{"formula": "BaWO4(001) with a Rh(001) overlayer", "xc": "r2SCAN+rVV10", "metal–substrate distance [Å]": 1.73}
{"formula": "brookite-type TiO2(110) with a Rh(111) overlayer", "xc": "r2SCAN+rVV10", "metal–substrate distance [Å]": 1.65}
{"formula": "GaN(11−20) with an Os(0001) overlayer", "xc": "r2SCAN+rVV10", "metal–substrate distance [Å]": 1.52}
{"formula": "Pb-terminated PbTiO3(100) with a Cr(110) overlayer", "xc": "r2SCAN+rVV10", "remark": "the interface didn't stay intact", "metal–substrate distance [Å]": 1.24}